Computed values

[r2SCAN+rVV10] ZrTe2–1L MoSi2N4 interface: work of separation without relaxation = 0.273 J m⁻², vertical distance between the monolayer and the surface = 3.52 Å, WF of the contact = 5.00 eV, vacuum level (VL) shift due to the added sheet = -0.151 eV
[r2SCAN+rVV10] eta2-CuAl [C2/m]: work of adhesion to the MgO(001) surface from r2SCAN with the rVV10 van der Waals correction = 1.25 J m⁻²
[r2SCAN+rVV10 with HSE06 band edges] R-3m NaYS2(0001) on I-42d CuGaSe2(101): VBM of NaYS2 relative to CuGaSe2 = -0.115 eV, CBM of NaYS2 relative to CuGaSe2 = 1.70 eV
[r2SCAN+rVV10 with HSE06 band edges] film of Pb(111) (Fm-3m) on TiO2(100) (P42/mnm) (remark: this method failed a lab check: a barrier's change between two metals on one substrate): Schottky barrier height for electrons = 0.459 eV, Schottky barrier height for holes = 2.92 eV
[r2SCAN+rVV10 with HSE06 band edges] film of BaSnO3(100) (Pm-3m) on WSe2(0001) (P63/mmc): VBM of BaSnO3 relative to WSe2 = -1.22 eV, CBM of BaSnO3 relative to WSe2 = -0.0529 eV
[r2SCAN+rVV10] TiRu(111) (Pm-3m)/Pt2Si3(0001) (P63/mmc) interface: work of separation = 4.58 J m⁻², shortest interfacial contact distance = 2.31 Å, work function difference (TiRu minus Pt2Si3) = -0.124 eV
[r2SCAN+rVV10 with HSE06 band edges] Pm-3m MgPd(111) on Pmn21 Cu2MgSiSe4(010) (remark: this method failed a lab check: a barrier's change between two metals on one substrate): Schottky barrier height for electrons = 1.05 eV, Schottky barrier height for holes = 1.07 eV
[r2SCAN+rVV10] Nb(110) on SrO(110) (rock salt structure): interface distance d_int = 2.30 Å
[r2SCAN+rVV10] ZrRu(100) (Pm-3m)/BiCuS2(001) (Pnma) interface (remark: this method failed a lab check: work of separation): work of separation = 3.36 J m⁻²
[r2SCAN+rVV10] Pt(111)–1L PtSe2 interface: work of separation without relaxation = 1.49 J m⁻², vertical distance between the monolayer and the surface = 2.30 Å, WF of the contact = 5.83 eV, vacuum level (VL) shift due to the added sheet = -0.699 eV
[r2SCAN+rVV10 with HSE06 band edges] film of PrN(100) (Fm-3m) on MgO(100) (Fm-3m) (remark: 4f levels left out): VBM of PrN relative to MgO = 2.70 eV, CBM of PrN relative to MgO = -3.57 eV
[r2SCAN+rVV10] BaSnF6(10-10) (R-3)/BiVO4(010) (C2/c) interface: work of separation = 0.547 J m⁻², shortest interfacial contact distance = 2.52 Å, interface dipole (ID) = -0.125 eV
[r2SCAN+rVV10] TiPtSn(110) (F-43m)/BP(110) (F-43m) interface: work of separation = 2.39 J m⁻², shortest interfacial contact distance = 2.32 Å, interface dipole (ID) = -1.10 eV
[r2SCAN+rVV10] MgO(100) (Fm-3m)/FeAs2(101) (Pnnm) interface: work of separation = 0.669 J m⁻², shortest interfacial contact distance = 2.72 Å, interface dipole (ID) = -1.36 eV
[r2SCAN+rVV10] ZrGeO4(001) (I41/a)/Bi2Se3(0001) (R-3m) interface: work of separation = 0.310 J m⁻², shortest interfacial contact distance = 3.06 Å, interface dipole (ID) = 0.139 eV
[r²SCAN] a-SiO2/a-HfO2 heterostructure with a ternary oxide interlayer of 75 cation% Al and 25 cation% Li (remark: a learned potential made the glass): threshold voltage shift ΔVth = -0.305 V, Δt (thickness added to the stack) = 1.71 Å, formation energy E_f per cation (crystalline oxide reference) = 0.086 eV
[r2SCAN+rVV10 with HSE06 band edges] bilayer with PtSeS on top of Cu2WS4: CBM of PtSeS relative to Cu2WS4 = -0.679 eV
[r²SCAN] film of Cd on InAlAs2(001): interfacial energy = 0.557 J m⁻²
[r2SCAN+rVV10] NbSb2(001) (C2/m)/InGaN2(010) (Pmc21) [wurtzite (10-10)] interface, fit 2 (remark: this method failed a lab check: work of separation): work of separation = 2.31 J m⁻²
[r2SCAN+rVV10] TiN(100) (Fm-3m)/AcOCl(001) (P4/nmm) interface: shortest interfacial contact distance = 2.69 Å, interface dipole (ID) = 0.108 eV
[r2SCAN+rVV10 with HSE06 band edges] film of Li3Sb(110) (Fm-3m) on Ge(110) (Fd-3m): VBM of Li3Sb relative to Ge = -0.538 eV, CBM of Li3Sb relative to Ge = -0.180 eV
[HSE06 with spin–orbit coupling] Hg0.3125Mg0.6875Te/CdTe on CdTe(001): CBM of CdTe relative to Hg0.3125Mg0.6875Te = -0.0834 eV, VBM of Hg0.3125Mg0.6875Te relative to CdTe = -0.219 eV, calculated band gap Eg of Hg0.3125Mg0.6875Te = 1.57 eV, calculated band gap Eg of CdTe = 1.27 eV
[the RPA on formation and cohesion (on r2SCAN's orbitals)] hexagonal Hf3Pd2In3 [P-62m, #189]: cohesive energy E_coh from ACFDT-RPA = 4.67 eV per atom
[r2SCAN+rVV10 with HSE06 band edges] R-3m YOF(01-12) on Fm-3m LiBr(100), fit 2: VBM of YOF relative to LiBr = -1.52 eV, CBM of YOF relative to LiBr = -0.995 eV
[r2SCAN+rVV10] AlP(110) (F-43m)/CdTe(110) (F-43m) interface: work of separation = 0.564 J m⁻², shortest interfacial contact distance = 2.48 Å, interface dipole (ID) = 0.579 eV
[r²SCAN] film of Er3Si5 on GaAs(001): interfacial energy = -0.0387 J m⁻²
[r2SCAN+rVV10] Fm-3m Au(111) on I4/mmm KAgO(110), fit 2: shortest interfacial contact distance = 2.95 Å, interface dipole (ID) = 2.33 eV
[r²SCAN] Ni3Au gate on Al2O3 (remark: a learned potential made the glass; this method failed a lab check: effective work function on HfO₂): effective work function of the metal on the dielectric = 4.53 eV
[r2SCAN+rVV10 with HSE06 band edges] film of AgInO2(01-12) (R-3m) on Si(111) (Fd-3m), fit 2: VBM of AgInO2 relative to Si = -1.20 eV, CBM of AgInO2 relative to Si = -0.698 eV
[r2SCAN+rVV10 with HSE06 band edges] film of MgTa2O6(101) (P42/mnm) on InGaZnO4(11-20) (R3m): VBM of MgTa2O6 relative to InGaZnO4 = -0.351 eV, CBM of MgTa2O6 relative to InGaZnO4 = 1.11 eV
[r2SCAN+rVV10 with HSE06 band edges] film of La2O3(01-11) (P-3m1) on AgGaTe2(110) (I-42d): VBM of La2O3 relative to AgGaTe2 = -2.41 eV, CBM of La2O3 relative to AgGaTe2 = 1.81 eV
[r2SCAN+rVV10] W(110) (Im-3m)/AlAs(110) (F-43m) interface (remark: this method failed a lab check: work of separation): work of separation = 2.89 J m⁻²